With PBEsol, at the ground state's structure, we obtain for K2GdBr5 [Pnma, No. 62] an estimated energy of the trivalent cerium 5d state below the bottom of the conduction band of 1.14 eV.

With PBEsol, at the ground state's structure, we obtain for Na2LiY2B3N6 [Pn-3m] an estimated energy of the trivalent cerium 5d state below the bottom of the conduction band of 0.07 eV.